DFT results

Ag2AlBS4 [I-4] / DFT-r2SCAN / powder d: 6.25 pm/V / largest d with pump and harmonic polarised alike: 8.54 pm/V / Miller ratio: 0.048 pm/V
CaBPO5 [P3121] / DFT-r2SCAN / powder d: 0.15 pm/V / largest d with pump and harmonic polarised alike: 0.22 pm/V / Miller ratio: 0.026 pm/V